Simulation summary

Formula & Case & Functional & Remark & Result \\
\hline
clean (10$\bar{1}$0) facet of Ru & reaction Ru(EtCp)2 → C14H17Ru* + H* (by C-H scission; Ru(EtCp)2 = bis(ethylcyclopentadienyl)ruthenium) at a full inhibitor layer of (dimethylamino)trimethylsilane (bound by SiMe3(NMe2) → SiC5H14N* + ½ H2; 2.2 per nm²), less one molecule per cell,, cell footprint 0.92 nm² & r2SCAN+rVV10 & r2SCAN+rVV10's magnetism here may be an artefact & Bader partial charge on the reacting Ru atom in the transition-state structure 0.10 e; Bader partial charge on the reacting C atom in the transition-state structure -0.23 e; Bader partial charge on the reacting H atom in the transition-state structure -0.01 e \\
clean (110) facet of W & reaction C8H10N* + H2O → PhNMe2 + OH* at a full inhibitor layer of N,N-dimethylaniline (bound by PhNMe2 → C8H10N* + ½ H2; 2.0 per nm²), cell footprint 1.48 nm² & r2SCAN+rVV10 & this method missed its lab check on layers' densities and losses; a higher saddle may lie on the way; a lower path may exist & transition-state energy relative to the adsorbed state 1.33 eV; ΔE$_{TS}$ (vs. separated reactants) 1.07 eV \\
bare TiN(100) slab & reaction [C6H13S]* + Mo(CO)6 → [C6H13S]Mo(CO)5* + CO at a full inhibitor layer of hexanethiol (bound by HexSH → C6H13S* + ½ H2; 5.6 per nm²), less one molecule per cell,, lateral cell area 1.78 nm², under 10 Pa of gas & transition-state theory on r2SCAN+rVV10 & not checked against measurements; a higher saddle may lie on the way; from a constrained structure, not a true saddle; other bonds change too; with estimated vibrations & log10 of the net rate per site in s⁻¹ at 150 °C, ignoring competing reactions -29.3; log10 of the net rate per site in s⁻¹ at 250 °C, ignoring competing reactions -24.1; log10 of the net rate per site in s⁻¹ at 350 °C, ignoring competing reactions -20.5 \\
amorphous HfO$_2$ with 6.7 OH/nm² & reaction SiH3Cl → SiH3* + Cl*, lateral cell area 1.19 nm², under 10 Pa of gas & transition-state theory on HSE06-D3(BJ)//r2SCAN+rVV10 & r2SCAN+rVV10 missed its lab check on sticking probabilities; a lower path may exist; an adduct forms first, over the path's highest saddle; one patch of a glass that a learned potential made; other bonds change too & log k$_b$ (base 10, backward reaction, s⁻¹) at 250 °C 4.1 \\
amorphous SiO$_2$ with 4.1 OH/nm² & bis(N,N'-diisopropylacetamidinato)manganese adsorbed on a full inhibitor layer of (dimethylamino)trimethylsilane (bound by SiMe3(NMe2) + H* → SiC3H9* + C2H7N; 2.8 per nm²), lateral cell area 1.45 nm², under 10 Pa of gas & transition-state theory on rev-vdW-DF2//r2SCAN+rVV10 & not checked against measurements; one patch of a glass that a learned potential made; the slab has a lower form; with estimated vibrations & log10 θ$_{mol}$,eq (fractional, non-reactive) at 250 °C -9.6 \\
bare Cu(111) & dicarbonyl(cyclopentadienyl)(ethyl)ruthenium adsorbed on a full inhibitor layer of butanethiol (bound by BuSH → C4H9S* + ½ H2; 6.1 per nm²), 1.48 nm² cell & rev-vdW-DF2//r2SCAN+rVV10 & not checked against measurements & molecular adsorption energy, E(surface + molecule) − E(surface) − E(molecule) -0.36 eV \\